{"formula": "second transition state in the aqueous cleavage of the Sn-O bond of SnF3-OSi(OH)3 (a cluster model of a silicate of Sn) by HF with H3O⁺", "case": "3 further explicit waters, etchant at 1 mol/L, its parts already together, a path on which the metal first binds the new group; at this point: H transfer", "xc": "B3LYP-D4/C-PCM", "distance between the central Sn and the leaving O [Å]": 2.109, "imaginary-mode frequency νi (magnitude) [cm⁻¹]": 545}